Computed values

- NaLiO [F-43m]: PET-OMAD-S (machine-learned potential) (remark: doubtful: the cell and its end members may not have kept one structure) formation energy referenced to the Fm-3m phases of Li2O and Na2O 149.1 meV/atom